ordered Ga₀.₅Al₀.₅N (Pmmn), biaxial ε_∥ = -2%, (100) plane by TASK -> calculated bandgap 3.9 eV
SrF₂ (P6̄2m), at the lattice parameters of BaF₂ by HSE -> calculated bandgap 7.9 eV
SrAuCuGe₂ (I4̄m2), biaxial ε_∥ = +0.75%, (001) plane by HSE -> calculated bandgap 0.0 eV
ZrPd₂O₆ (P3̄1m), -0.5% uniaxial deformation along [11̄00] by HSE (remark: doubtful: the k-points may have missed a band edge, or a crossing of bands) -> calculated bandgap 2.7 eV
AgAuSn4Bi6 (P1) by N12 -> calculated bandgap 0.0 eV
Cr3Si-type Nb₃Sb by HSE -> calculated bandgap 0.0 eV; vs experiment: band gap 0 eV (A15, a metal, no gap)
sinoite (Si₂N₂O) by SCAN -> calculated bandgap 5.6 eV
Ge2STe (Cm), +0.5% biaxial strain in the (001) plane by r²SCAN (remark: doubtful: it relaxed to a cell whose proportions differ from the given one's by over 8%) -> calculated bandgap 0.6 eV